## TaNa3Se4 in I-42m
HSE06 results
remark: doubtful
directionally averaged hole effective mass (harmonic mean): 3.032 m_e